Crystal & Case & Functional & Remark & Activation barrier from the separately adsorbed reactants [eV] \\
\hline
the reaction Ir(MeCp)(cod)* + H* → Ir(cod)* + MeCpH* on Ir(100) & MeCpH: 1-methylcyclopentadiene, cod: 1,5-cyclooctadiene & RPBE//rev-vdW-DF2 & the path may rise further; only an estimate, as no saddle converged & 0.18 \\
step AlCl(ad) + H(ad) → HCl(ad) + Al(ad) on the Rh (100) facet & - & RPBE//rev-vdW-DF2 & freeing the products takes more than this barrier; only an estimate, as no saddle converged; a reactant or product has no intact minimum & 1.87 \\
the reaction MoCl5* + Al* → MoCl4* + AlCl* on Mo(321) precovered with 5.4 Al per nm² & 1.11 nm² cell & RPBE//rev-vdW-DF2 & it may split as it lands; the top lies below the separated reactants or products & -0.03 \\